DFT results

crystal, space group, case, method, remark, result
the reaction BBr* → B* + Br* on Mo(111), -, -, harmonic transition-state theory on r2SCAN+rVV10//rev-vdW-DF2, "the same calculation in rev-vdW-DF2 missed its lab check on barriers; no saddle, as the path falls straight to the products; a reactant or product has no intact minimum", "common logarithm of the rate constant of the back reaction in s⁻¹ per site, at 300 °C and unit coverages -16.7"
splitting of chemisorbed SiBrI₂ into adsorbed SiBrI and an iodine adatom on Si-terminated WSi₂(112) with the tetragonal structure, -, -, rev-vdW-DF2, this method missed its lab check, "forward barrier Ea,fwd, referenced to the adsorbed reactant 0.02 eV"
Zr2Si, I4/mcm, "interstitial Si, in an open site, not as a dumbbell, lowest such form found", r²SCAN, -, relaxation volume in a 96-site supercell 22.2 Å^3
transition state of the gas-phase reaction CoCp(CO) + Si(CH3)(OSiH3)3 → Co(Si(OSiH3)3)(CH3)Cp(CO), -, singlet path; second reactant: a molecular model of a methyl; surface modeled: a low-k organosilicate, ωB97X-D3(BJ), "another of the model's groups binds in the highest saddle, which may lie too low", r_Si–C (breaking bond) 1.95 Å; Mayer bond order (MBO) of the Si–C bond being broken 0.81; incipient Co–Si bond distance 2.43 Å; forming-bond Co-Si Mayer BO 0.44; incipient Co–C bond distance 2.13 Å; forming-bond Co-C Mayer BO 0.44